Computed values

We ran DFT-PBEsol on NbNiGe (Pnma) and found that its shear modulus is 81 GPa and its Young's modulus is 214 GPa.
When Zr$_{3}$N$_{4}$ (Pnma) is calculated with DFT-HSE06, the calculated least direct gap is 2.02 eV, the density is 6.38 g/cm³ and the energy above competing phases is -17 meV/atom. When Zr3N4 (cubic (c-Zr3N4), I-43d) is measured, the density is 7.15 g/cm³. When Zr3N4 (cubic Th3P4 type, I-43d) is measured, the band gap is 1.6 eV (direct; spectroscopy combined with theory, soft X-ray spectroscopy).
We ran DFT-r2SCAN on Mn2Ni (Pnma) and found that its mean energy of a set of vacancies is 1.55 eV.
We ran DFT-r2SCAN on Gd$_{3}$ScO$_{6}$ (Ia$\bar{3}$) and found that its density is 6.90 g/cm³ and its cohesive energy is 7.03 eV/atom.